{"formula": "Ga2NP(11-20)", "sg": "P3m1", "case": "t_film = 7.0 Å", "xc": "r²SCAN+D4", "VBM depth below vacuum [eV]": 5.50}
{"formula": "CuPt-ordered InGaP2(11-20)", "case": "t_film = 8.0 Å", "xc": "LDA", "VBM depth below vacuum [eV]": 5.51}
{"formula": "platinum ditelluride", "case": "freestanding sheet", "xc": "HSE06", "VBM depth below vacuum [eV]": 5.05}
{"formula": "SrZnPF", "case": "film, in (100) orientation,, roughly 8 Å in thickness, outermost Zn sites occupied by Cd", "xc": "PBE", "VBM depth below vacuum [eV]": 3.52}